CuB2C8N8 (C2/m, #12) by HSE06 hybrid DFT → computed layer band gap 4.75 eV